Computed values

Crystal & Symmetry & Theory & Remark & Result \\
\hline
GdThAu2 & Pmn21 & DFT (r2SCAN) & - & enthalpy of formation -0.77 eV/atom \\
SrCa2PN & P4/mmm & DFT (r2SCAN) & - & ΔE(VB1–VB2) 0.16 eV \\
C$_{8}$H$_{12}$O$_{2}$ & P2$_{1}$/c, No. 14 & DFT (r2SCAN) & - & r2SCAN band gap without spin-orbit coupling 4.73 eV \\
orthorhombic Cu$_{3}$HoBa$_{2}$O$_{7}$ & - & DFT (r2SCAN) & metallic, and in good metals electrons carry most of the heat & Pugh's ductility index (B/G) 1.94; longitudinal speed of sound 5.47 km/s; transverse sound velocity 3.02 km/s; Debye sound velocity v$_{D}$ 3.37 km/s; Debye characteristic temperature 425 K; glass limit of κ$_{lat}$ 1.1 W/mK \\
C$_{22}$H$_{13}$IO$_{2}$ & P$\bar{1}$, No. 2 & r2SCAN+rVV10 & - & mean net atomic charge of C from Bader analysis 0.06 e; mean net atomic charge of H from Bader analysis 0.07 e; mean net atomic charge of O from Bader analysis -1.16 e; mean net atomic charge of I from Bader analysis 0.20 e \\
Bi$_{2}$PtBa$_{2}$ & C2/m, No. 12 & r2SCAN+rVV10 & - & L* value 66; a* value 0.00; b* (CIELAB color) -2; C* value in CIELAB color space 2 \\
Ag$_{2}$K$_{2}$GeSe$_{4}$ & Fddd, No. 70 & r2SCAN+rVV10 & - & bulk modulus B 27 GPa \\
Au$_{2}$YBa & P4/mmm, No. 123 & DFT (r2SCAN) & - & cell volume per atom 27.0 Å³ per atom \\
CoZr$_{2}$P & Amm2, No. 38 & DFT (r2SCAN) & - & rigidity modulus 85.4 GPa; Young's modulus 215 GPa; ν 0.26; crystallographic density D$_{x}$ 6.73 g/cm³; hydrostatic bulk modulus 148 GPa; universal anisotropy 0.50 \\
Pd$_{10}$LaSr & Pmmm, No. 47 & DFT (r2SCAN) & - & L* value 81; a* value -1; b* (CIELAB color) 4; C* value in CIELAB color space 4 \\
YTaRh2Sb2 & Pmn21 & DFT (r2SCAN) & - & yttrium electric field gradient (V$_{zz}$) -2.23 ×10²¹ V/m²; quadrupole asymmetry parameter for yttrium 0.47; tantalum electric field gradient (V$_{zz}$) 2.85 ×10²¹ V/m²; quadrupole asymmetry parameter for tantalum 0.65; Ta quadrupolar coupling magnitude 218 MHz; highest ν$_{NQR}$(Ta) 44.7 MHz \\
C6H4CuN2O10 & C2/c & r2SCAN+U+rVV10 & - & d$_{NN}$(O–H) 0.97 Å; d$_{NN}$(O–N) 1.23 Å; d$_{NN}$(C–O) 1.24 Å; C–C nearest-neighbor distance 1.40 Å; d$_{NN}$(Cu–O) 1.98 Å \\
Cu$_{5}$Sc$_{4}$Ca & P4/mmm, No. 123 & DFT (r2SCAN) & - & d$_{NN}$(Sc–Cu) 2.72 Å; d$_{NN}$(Ca–Cu) 3.10 Å \\
SrCuAl & P4/nmm & DFT (r2SCAN) & - & ε$_{1}$ at 633 nm -13; imaginary part of the dielectric function at 633 nm 14 \\
Zr5Co2Pd2 & Cmce & DFT (r2SCAN) & - & enthalpy of formation -0.35 eV/atom \\
Rh$_{2}$ZrY$_{2}$ & Immm, No. 71 & DFT (r2SCAN) & - & cell volume per atom 22.1 Å³ per atom \\